{"compound": "aqueous conversion of [Fe(C3H4N2)(OH)(H2O)4]²⁺ (octahedral, sextet, ligand bound by 1 ring N, protonated at ring N) to [Fe(C3H4N2)(OH)(H2O)3]²⁺ (trigonal bipyramidal, sextet, ligand bound by 1 ring N, protonated at ring N)", "system": "balanced by liquid water; ligand, in any protonation state: imidazole", "method": "LC-ωPBE-D3(BJ)/SMD//B3LYP-D4 with no outer waters", "remark": "not checked against measurements", "standard Gibbs free energy change at 25 °C [kJ mol⁻¹]": 17.9}
{"compound": "the aqueous conversion of [MoO2(H2PO4)2(H2O)2] (distorted octahedral, singlet, ligand bound by 2 phosphoryl O, protonated at phosphoryl O ×4) to [MoO2(H2PO4)(H3PO4)(OH)(H2O)] (octahedral, singlet, ligand bound by 2 phosphoryl O, protonated at phosphoryl O ×5)", "system": "balanced by liquid water; ligand, in any protonation state: phosphate", "method": "PBE0-D3(BJ)/SMD//B3LYP-D4 with no outer waters", "remark": "not checked against measurements", "standard Gibbs free energy change at 25 °C [kJ mol⁻¹]": -12.5}
{"compound": "aqueous conversion of [Bi(C2H8N2)(H2O)5]³⁺ (distorted pentagonal bipyramidal, singlet, ligand bound by 2 amine N) to [Bi(C2H8N2)(H2O)4]³⁺ (octahedral, singlet, ligand bound by 2 amine N)", "system": "balanced by liquid water; ligand, in any protonation state: ethylenediamine", "method": "LC-ωPBE-D3(BJ)/SMD//B3LYP-D4 with no outer waters", "remark": "not checked against measurements", "standard Gibbs free energy change at 25 °C [kJ mol⁻¹]": 1.4}
{"compound": "the aqueous conversion of [Mn(C2H3N3)(H2O)5]²⁺ (octahedral, sextet, ligand bound by 1 ring N, protonated at ring N) to [Mn(C2H3N3)(H2O)4]²⁺ (trigonal bipyramidal, sextet, ligand bound by 1 ring N, protonated at ring N)", "system": "balanced by liquid water; ligand, in any protonation state: 1,2,4-triazole", "method": "LC-ωPBE-D3(BJ)/SMD//B3LYP-D4 with no outer waters", "remark": "not checked against measurements", "standard Gibbs free energy change at 25 °C [kJ mol⁻¹]": 11.8}
{"compound": "aqueous conversion of [Ce(SO4)2(H2O)5] (distorted capped square antiprismatic, singlet, ligand bound by 4 sulfuryl O) to [Ce(SO4)2(H2O)4] (dodecahedral, singlet, ligand bound by 4 sulfuryl O)", "system": "balanced by liquid water; ligand, in any protonation state: sulfate", "method": "PBE0-D3(BJ)/SMD//B3LYP-D4 with no outer waters", "remark": "not checked against measurements", "standard Gibbs free energy change at 25 °C [kJ mol⁻¹]": 1.5}
{"compound": "aqueous conversion of [Hf(C2H5O7P2)(OH)(H2O)3] (pentagonal bipyramidal, singlet, ligand bound by 3 phosphoryl O, protonated at alcohol O and phosphoryl O) to [Hf(C2H5O7P2)(OH)(H2O)4] (dodecahedral, singlet, ligand bound by 3 phosphoryl O, protonated at alcohol O and phosphoryl O)", "system": "balanced by liquid water; ligand, in any protonation state: 1-hydroxyethane-1,1-diphosphonate", "method": "LC-ωPBE-D3(BJ)/SMD//B3LYP-D4 with no outer waters", "remark": "not checked against measurements", "standard Gibbs free energy change at 25 °C [kJ mol⁻¹]": 11.3}
{"compound": "aqueous conversion of [Cr(C2H7NO)(H2O)5]³⁺ (octahedral, quartet, ligand bound by 1 alcohol O, protonated at amine N) to [Cr(C2H7NO)(H2O)4]³⁺ (octahedral, quartet, ligand bound by 1 alcohol OH and 1 amine N, protonated at coordinated alcohol O)", "system": "balanced by liquid water; ligand, in any protonation state: ethanolamine", "method": "LC-ωPBE-D3(BJ)/SMD//B3LYP-D4 with no outer waters", "remark": "not checked against measurements", "standard Gibbs free energy change at 25 °C [kJ mol⁻¹]": -3.2}
{"compound": "aqueous conversion of [CeF5(H2O)2]⁻ (pentagonal bipyramidal, singlet) to [CeF5(H2O)]⁻ (octahedral, singlet)", "system": "equation balanced using liquid H2O", "method": "ωB97M-V/SMD//B3LYP-D4 with no outer waters", "remark": "not checked against measurements", "standard Gibbs free energy change at 25 °C [kJ mol⁻¹]": -8.5}
{"compound": "aqueous conversion of [WO2(C6H5O7)(OH)]²⁻ (distorted octahedral, singlet, ligand bound by 1 alcohol O and 2 carboxyl O, protonated at carboxyl O) to [WO2(C6H5O7)(OH)(H2O)]²⁻ (octahedral, singlet, ligand bound by 1 alcohol O and 1 carboxyl O, protonated at carboxyl O)", "system": "balanced by liquid water; ligand, in any protonation state: citrate", "method": "LC-ωPBE-D3(BJ)/SMD//B3LYP-D4 with no outer waters", "remark": "not checked against measurements", "standard Gibbs free energy change at 25 °C [kJ mol⁻¹]": 33.3}
{"compound": "aqueous conversion of [Zn(C2H5O7P2)(H2O)4]⁻ (octahedral, singlet, ligand bound by 2 phosphoryl O, protonated at alcohol O and phosphoryl O) to [Zn(C2H5O7P2)(H2O)3]⁻ (trigonal bipyramidal, singlet, ligand bound by 2 phosphoryl O, protonated at alcohol O and phosphoryl O)", "system": "balanced by liquid water; ligand, in any protonation state: 1-hydroxyethane-1,1-diphosphonate", "method": "PBE0-D3(BJ)/SMD//B3LYP-D4 with no outer waters", "remark": "not checked against measurements", "standard Gibbs free energy change at 25 °C [kJ mol⁻¹]": 3.6}
{"compound": "aqueous conversion of [Mn(OH)3(H2O)]⁻ (distorted tetrahedral, sextet) to [Mn(OH)3]⁻ (trigonal planar, sextet)", "system": "equation balanced using liquid H2O", "method": "ωB97M-V/SMD//B3LYP-D4 with no outer waters", "remark": "not checked against measurements", "standard Gibbs free energy change at 25 °C [kJ mol⁻¹]": 13.3}
{"compound": "the aqueous conversion of [Pb(C5H7O2)(H2O)3]⁺ (roughly square pyramidal, singlet, ligand bound by 2 carbonyl O) to [Pb(C5H7O2)]⁺ (bent, singlet, ligand bound by 2 carbonyl O)", "system": "balanced by liquid water; ligand, in any protonation state: acetylacetonate", "method": "PBE0-D3(BJ)/SMD//B3LYP-D4 with no outer waters", "remark": "not checked against measurements", "standard Gibbs free energy change at 25 °C [kJ mol⁻¹]": 5.2}
{"compound": "aqueous conversion of [Ce(C4H4O6)(H2O)6]²⁺ (square antiprismatic, singlet, ligand bound by 1 alcohol O and 1 carboxyl O, protonated at alcohol O and carboxyl O) to [Ce(C4H4O6)(H2O)7]²⁺ (tricapped trigonal prismatic, singlet, ligand bound by 1 alcohol O and 1 carboxyl O, protonated at alcohol O and carboxyl O)", "system": "balanced by liquid water; ligand, in any protonation state: L-tartrate", "method": "r2SCAN-D4/SMD//B3LYP-D4 with no outer waters", "remark": "not checked against measurements", "standard Gibbs free energy change at 25 °C [kJ mol⁻¹]": 7.2}
{"compound": "the aqueous conversion of [VCl(OH)(H2O)4]⁺ (octahedral, triplet) to [VCl(OH)(H2O)3]⁺ (trigonal bipyramidal, triplet)", "system": "balanced by liquid water", "method": "LC-ωPBE-D3(BJ)/SMD//B3LYP-D4 with no outer waters", "remark": "not checked against measurements", "standard Gibbs free energy change at 25 °C [kJ mol⁻¹]": 19.0}
{"compound": "aqueous conversion of [Bi(H2PO4)(H2O)7]²⁺ (square antiprismatic, singlet, ligand bound by 1 phosphoryl O, protonated at phosphoryl O ×2) to [Bi(H2PO4)(H2O)6]²⁺ (capped trigonal prismatic, singlet, ligand bound by 1 phosphoryl O, protonated at phosphoryl O ×2)", "system": "balanced by liquid water; ligand, in any protonation state: phosphate", "method": "ωB97M-V/SMD//B3LYP-D4 with no outer waters", "remark": "not checked against measurements", "standard Gibbs free energy change at 25 °C [kJ mol⁻¹]": -0.2}
{"compound": "aqueous conversion of [Bi(C6H5O7)(H2O)4] (distorted capped trigonal prismatic, singlet, ligand bound by 1 alcohol O and 2 carboxyl O, protonated at carboxyl O) to [Bi(C6H5O7)(H2O)2] (square pyramidal, singlet, ligand bound by 1 alcohol O and 2 carboxyl O, protonated at carboxyl O)", "system": "balanced by liquid water; ligand, in any protonation state: citrate", "method": "LC-ωPBE-D3(BJ)/SMD//B3LYP-D4 with no outer waters", "remark": "not checked against measurements", "standard Gibbs free energy change at 25 °C [kJ mol⁻¹]": -12.7}
{"compound": "aqueous conversion of [Ce(C3H2O4)(H2O)8]⁺ (tricapped trigonal prismatic, doublet, ligand bound by 1 carboxyl O) to [Ce(C3H2O4)(H2O)7]⁺ (square antiprismatic, doublet, ligand bound by 1 carboxyl O)", "system": "balanced by liquid water; ligand, in any protonation state: malonate", "method": "PBE0-D3(BJ)/SMD//B3LYP-D4 with no outer waters", "remark": "not checked against measurements", "standard Gibbs free energy change at 25 °C [kJ mol⁻¹]": -0.1}
{"compound": "aqueous conversion of [Mn(C6H5O7)(H2O)4]⁻ (octahedral, sextet, ligand bound by 2 carboxyl O, protonated at alcohol O) to [Mn(C6H5O7)(H2O)3]⁻ (octahedral, sextet, ligand bound by 1 alcohol OH and 2 carboxyl O, protonated at coordinated alcohol O)", "system": "balanced by liquid water; ligand, in any protonation state: citrate", "method": "r2SCAN-D4/SMD//B3LYP-D4 with no outer waters", "remark": "not checked against measurements", "standard Gibbs free energy change at 25 °C [kJ mol⁻¹]": -18.0}
{"compound": "the aqueous conversion of [Ni(OH)2(H2O)4]⁺ (octahedral, doublet) to [NiO(H2O)5]⁺ (octahedral, quartet)", "system": "balanced by liquid water", "method": "r2SCAN-D4/SMD//B3LYP-D4 with no outer waters", "remark": "not checked against measurements", "standard Gibbs free energy change at 25 °C [kJ mol⁻¹]": 48.2}
{"compound": "the aqueous conversion of [Co(C4H5NO4)(H2O)3] (octahedral, quartet, ligand bound by 1 amine N and 2 carboxyl O) to [Co(C4H5NO4)(H2O)2] (trigonal bipyramidal, quartet, ligand bound by 1 amine N and 2 carboxyl O)", "system": "balanced by liquid water; ligand, in any protonation state: iminodiacetate", "method": "PBE0-D3(BJ)/SMD//B3LYP-D4 with no outer waters", "remark": "not checked against measurements", "standard Gibbs free energy change at 25 °C [kJ mol⁻¹]": 5.7}
{"compound": "aqueous conversion of [Ag(C3H2O4)(H2O)2]⁻ (roughly seesaw, singlet, ligand bound by 2 carboxyl O) to [Ag(C3H2O4)(H2O)2]⁻ (T-shaped, singlet, ligand bound by 1 carboxyl O)", "system": "ligand, in any protonation state: malonate", "method": "LC-ωPBE-D3(BJ)/SMD//B3LYP-D4 with no outer waters", "remark": "not checked against measurements", "standard Gibbs free energy change at 25 °C [kJ mol⁻¹]": 1.6}
{"compound": "aqueous conversion of [La(C3H2O4)(H2O)8]⁺ (capped square antiprismatic, singlet, ligand bound by 1 carboxyl O) to [La(C3H2O4)(H2O)6]⁺ (square antiprismatic, singlet, ligand bound by 2 carboxyl O)", "system": "balanced by liquid water; ligand, in any protonation state: malonate", "method": "LC-ωPBE-D3(BJ)/SMD//B3LYP-D4 with no outer waters", "remark": "not checked against measurements", "standard Gibbs free energy change at 25 °C [kJ mol⁻¹]": -17.7}
{"compound": "aqueous conversion of [Ag(NH2OH)(H2O)3]⁺ (roughly seesaw, singlet, ligand bound by 1 amine N, protonated at O on N) to [Ag(NH2OH)(H2O)]⁺ (linear, singlet, ligand bound by 1 amine N, protonated at O on N)", "system": "balanced by liquid water; ligand, in any protonation state: hydroxylamine", "method": "r2SCAN-D4/SMD//B3LYP-D4 with no outer waters", "remark": "not checked against measurements", "standard Gibbs free energy change at 25 °C [kJ mol⁻¹]": 0.0}
{"compound": "aqueous conversion of [BiF4(H2O)]⁻ (square pyramidal, singlet) to [BiF4]⁻ (seesaw, singlet)", "system": "equation balanced using liquid H2O", "method": "ωB97M-V/SMD//B3LYP-D4 with 12 explicit outer waters and a learned potential's vibrations", "remark": "not checked against measurements; unsure by about 10 kJ/mol", "standard Gibbs free energy change at 25 °C [kJ mol⁻¹]": 8.0}
{"compound": "aqueous conversion of [Co(C2H4O7P2)(H2O)4]²⁻ (octahedral, quartet, ligand bound by 2 phosphoryl O, protonated at alcohol O) to [Co(C2H5O7P2)(OH)(H2O)]²⁻ (tetrahedral, quartet, ligand bound by 2 phosphoryl O, protonated at alcohol O and phosphoryl O)", "system": "balanced by liquid water; ligand, in any protonation state: 1-hydroxyethane-1,1-diphosphonate", "method": "r2SCAN-D4/SMD//B3LYP-D4 with no outer waters", "remark": "not checked against measurements", "standard Gibbs free energy change at 25 °C [kJ mol⁻¹]": 10.2}
{"compound": "aqueous conversion of [Cu(OH)2(H2O)3] (square pyramidal, doublet) to [Cu(OH)2(H2O)] (T-shaped, doublet)", "system": "equation balanced using liquid H2O", "method": "PBE0-D3(BJ)/SMD//B3LYP-D4 with no outer waters", "remark": "not checked against measurements", "standard Gibbs free energy change at 25 °C [kJ mol⁻¹]": 7.7}
{"compound": "aqueous conversion of [NbOCl2(OH)(H2O)2] (distorted octahedral, singlet) to [NbOCl2(OH)(H2O)] (square pyramidal, singlet)", "system": "equation balanced using liquid H2O", "method": "LC-ωPBE-D3(BJ)/SMD//B3LYP-D4 with no outer waters", "remark": "not checked against measurements", "standard Gibbs free energy change at 25 °C [kJ mol⁻¹]": 16.8}
{"compound": "the aqueous conversion of [In(H2O)6]³⁺ (octahedral, singlet) to [In(H2O)7]³⁺ (capped trigonal prismatic, singlet)", "system": "balanced by liquid water", "method": "r2SCAN-D4/SMD//B3LYP-D4 with no outer waters", "remark": "not checked against measurements", "standard Gibbs free energy change at 25 °C [kJ mol⁻¹]": 11.4}
{"compound": "aqueous conversion of [Mn(NH3)(OH)(H2O)4]⁺ (octahedral, sextet) to [Mn(NH3)(OH)(H2O)2]⁺ (tetrahedral, sextet)", "system": "equation balanced using liquid H2O", "method": "LC-ωPBE-D3(BJ)/SMD//B3LYP-D4 with no outer waters", "remark": "not checked against measurements", "standard Gibbs free energy change at 25 °C [kJ mol⁻¹]": -0.5}
{"compound": "aqueous conversion of [Pb(NH3)3(H2O)2]²⁺ (roughly square pyramidal, singlet) to [Pb(NH3)3(H2O)]²⁺ (seesaw, singlet)", "system": "equation balanced using liquid H2O", "method": "LC-ωPBE-D3(BJ)/SMD//B3LYP-D4 with no outer waters", "remark": "not checked against measurements", "standard Gibbs free energy change at 25 °C [kJ mol⁻¹]": -7.2}
{"compound": "aqueous conversion of [Bi(NH3)5(H2O)3]³⁺ (square antiprismatic, singlet) to [Bi(NH3)5(H2O)]³⁺ (pentagonal pyramidal, singlet)", "system": "equation balanced using liquid H2O", "method": "ωB97M-V/SMD//B3LYP-D4 with 12 explicit outer waters and a learned potential's vibrations", "remark": "not checked against measurements; unsure by about 10 kJ/mol", "standard Gibbs free energy change at 25 °C [kJ mol⁻¹]": 23.0}
{"compound": "aqueous conversion of [Co(C2H8N2)2(H2O)2]²⁺ (octahedral, quartet, ligand bound by 4 amine N) to [Co(C2H8N2)2(H2O)2]²⁺ (octahedral, doublet, ligand bound by 4 amine N)", "system": "ligand, in any protonation state: ethylenediamine", "method": "ωB97M-V/SMD//B3LYP-D4 with 12 explicit outer waters and a learned potential's vibrations", "remark": "not checked against measurements; unsure by about 10 kJ/mol", "standard Gibbs free energy change at 25 °C [kJ mol⁻¹]": 7.0}